{"compound": "Si(100)-(2×1), with one Cl on each dimer atom", "system": "Al atom (in C4H10AlO; bonded to O and C, and to Cl of the surface) of reacted AlMe2(OiPr) (split into C4H10AlClO (with Cl from the slab, with no bond to the surface) and CH3 (on Si)), coverage 0.85 per nm²", "method": "PBEsol ΔSCF on r2SCAN+rVV10 geometries", "remark": "its lab check passed, but had no case like this; its calibration, in a metal, may not carry over; other products may be lower", "Al 2p3/2 binding energy (referenced to the vacuum level of the adsorbate-free surface, calibrated to one measured line) [eV]": 79.40}
{"compound": "gas-phase dissociative electron attachment e⁻ + AlH2(hmds) → AlH2⁻ + hmds", "system": "hmds: bis(trimethylsilyl)amido", "method": "r2SCAN-D4//ωB97X-D3(BJ)", "remark": "not checked against measurements", "thermochemical threshold at 0 K [eV]": 3.55}
{"compound": "cubic O3Y2", "system": "O vacancy (V_{O}), charge +1, spin 1/2, about C1 symmetry, nucleus: Y with 5 O at 2.16 to 2.29 Å, 3.71 Å from the atom with the most spin", "method": "r2SCAN on HSE06 geometries", "net spin within the atom's Voronoi cell [electrons]": 0.124}
{"compound": "zinc blende InP", "system": "Si replacing P (Si_{P})", "method": "DFT-HSE06", "remark": "a further charge may be stable; not checked against measurements", "maximum stable charge state, q_max [e]": 0.00, "lowest charge state that is stable [e]": -1}
{"compound": "Cl on O's site in amorphous In-Ga oxide (In:Ga = 2:1)", "method": "HSE06 (relaxed in HSE06)", "remark": "a learned potential made the glass; not checked against measurements; only 4 of 8 sites gave a value; the sites that gave a value needn't be typical", "σ(ΔE_rxn) over sites for filling V_O from ½Cl2 (q = 0 → +1, E_F = E_C) [eV]": 0.66}
{"compound": "Sc-doped wurtzite GaN (16.7% of cations replaced), dopants in full columns along [0001]", "system": "unstrained Ga40Sc8N48 supercell", "method": "r2SCAN+rVV10", "remark": "not checked against measurements", "√(C_33^D/ρ) [km/s]": 7.72}
{"compound": "cubic AlCo", "space_group": "Pm-3m", "system": "C diffusing interstitially, at the highest-energy saddle point for 3D diffusion, C coordinated by 4 Co and 2 Al", "method": "DFT-r2SCAN", "remark": "run without spin, though r2SCAN would give the crystal moments", "net Bader charge of carbon [e]": -1.85, "volume of the C atom's Bader basin [Å^3]": 10.8}
{"compound": "wurtzite ZnO(0001) thin-film capacitor with its top and bottom Al(111) electrodes shorted together", "system": "8 cation planes thick, fcc Al strained to fit the film, single domain", "method": "RPBE on r2SCAN+rVV10 geometries", "remark": "the same calculation in HSE06 missed its lab check; an electrode reconstructed; an interface reacted; sensitive to the k-mesh; carriers spilled into the film in r2SCAN+rVV10, so barriers and fields reflect a pinned band edge, not the interface", "electron barrier height for polarization directed away from the interface [eV]": -0.66, "electron Schottky barrier height with polarization pointing toward the interface [eV]": -0.60, "hole injection barrier at the electrode from which the polarization points away [eV]": 1.57, "hole barrier height for polarization directed toward the interface [eV]": 1.51}
{"compound": "monoclinic HfO2", "system": "interstitial Ru atom (Ru_{i}), net spin moment: 2 μB for charge +2, 1 μB for charge +1", "method": "DFT-r2SCAN", "remark": "the spin is unsure; the host also self-traps holes; such values missed their lab check", "PL band width W(0 K) for hole capture by the +1 state [eV]": 0.49}
{"compound": "In2O3 in the amorphous phase", "system": "In atom (with a share of the trapped electrons; neighbours O at 2.18, 2.25, 2.25 and 2.26 Å; nearest metal In at 3.08 Å; 1.91 Å from the defect) at an O vacancy holding one H (charge -1; as H on metal; the missing O was bonded to 3 In; nearest metals In at 1.8 Å, In at 1.9 Å, In at 2.2 Å, In at 3.5 Å and In at 3.5 Å)", "method": "DFT-r2SCAN", "remark": "a learned potential made the glass; it may ionize in a larger cell; metals trap two of the electrons, and in HSE06 such forms are almost never as stable as charge +1", "change in atomic-sphere s occupancy Δn_s (same atom, with the defect minus without)": 0.17}
{"compound": "N4Si3", "system": "knocked-on silicon atom, β-Si3N4 lattice, 182 atoms, T = 0 K, one run, 35.7 eV primary knock-on atom with 4 bonds to N, launched about 3° off [10-10] at 51° to the vector to a bonded neighbour, aimed to miss the Si atom 2.8 Å ahead by 1.1 Å", "method": "HSE06 on r2SCAN geometries", "remark": "not checked against measurements", "E_stored (relaxed defect configuration) [eV]": 13.79}
{"compound": "SiMe3(OMe) adsorbed on bare C54-TiSi2(001)", "system": "coverage 0.64 per nm², intact", "method": "r2SCAN+rVV10", "remark": "the thin slab distorts; the surface is metastable, as it has a lower form; at best metastable, as a reacted form is lower in r2SCAN+rVV10; a bond of the surface opens", "energy cost of deforming the surface to its adsorbed geometry [eV]": 0.28, "adsorbate strain energy (distortion/interaction analysis) [eV]": 0.19, "interaction term of the adsorption energy, with adsorbate and surface in their deformed geometries [eV]": -1.65, "E_c^nl contribution to E_ads [eV]": -0.42}